At the r2SCAN meta-GGA level, Sc2CrRh5B2 in P4/mbm shows an enthalpy of formation of -0.77 eV/atom.

At the r2SCAN meta-GGA level, Rb3Pa2H2O5 in I4/mmm shows a DOS at the Fermi level (SOC included) of 0.83 per eV per atom.

According to r2SCAN+U, Tl2SrUBr8 in P-1 has a theoretical E_g of 1.73 eV.

According to r2SCAN meta-GGA, Li3BaMnN3 in R-3 has an average electron effective mass of 3.50 m_0.

At the r2SCAN meta-GGA level, VPtSi in P6_3/mmc shows a cell volume per atom of 14.1 Å³/atom.

According to r2SCAN meta-GGA, La2RuIn3 in P63/mmc has an orbital-resolved DOS at E_F for La 5d (eV⁻¹ per La atom) of 0.33, an orbital-resolved DOS at E_F for La 4f (eV⁻¹ per La atom) of 0.042, an orbital-resolved DOS at E_F for Ru 4d (eV⁻¹ per Ru atom) of 0.45, an orbital-resolved DOS at E_F for In 5s (eV⁻¹ per In atom) of 0.018 and an orbital-resolved DOS at E_F for In 5p (eV⁻¹ per In atom) of 0.15.

At the r2SCAN shifted to the HSE06 gap level, Na5Tb4Si4O16F in I-4 shows a n_∞ of 1.70, an ion-clamped dielectric constant of 2.88, a refractive index n (λ = 589 nm) of 1.71, a Δn (long-wavelength limit) of 0.007, an optical birefringence at 589 nm of 0.007 and an Abbe number of 62.

At the r2SCAN meta-GGA level, Ca2Zr7O16 in R-3 shows a shear modulus of elasticity of 92.4 GPa, an elastic modulus (E) of 237 GPa, a Poisson ratio (ν) of 0.29, a calculated density of 5.22 g cm⁻³, a modulus of hydrostatic compression of 184 GPa and a universal elastic anisotropy (A_U) of 0.22.

According to r2SCAN shifted to the HSE06 gap, SrRhTeO6 in P-31c has a theoretical optical absorption onset relative to E_g of 0.10 eV, a photon energy hν at the 10 per micron onset of direct absorption of 1.98 eV, a direct contribution to the absorption coefficient at 589 nm of 21 per μm and an ideal solar conversion efficiency of a 0.5 micron thick PV cell without phonon-assisted absorption of 18.3 %.

According to r2SCAN meta-GGA, Y3Rh2 in P4/mbm has an average Bader charge of Y of 1.37 e and an average Bader charge of Rh of -2.05 e.

At the r2SCAN meta-GGA level, ThCN in C2/m shows a bulk elastic modulus of 106 GPa.

At the r2SCAN meta-GGA level, Nd2ScSi2 in P4/mbm shows an orbital-resolved DOS at E_F for Nd 5d (eV⁻¹ per Nd atom) of 0.68, an orbital-resolved DOS at E_F for Sc 3d (eV⁻¹ per Sc atom) of 1.05 and an orbital-resolved DOS at E_F for Si 3p (eV⁻¹ per Si atom) of 0.17.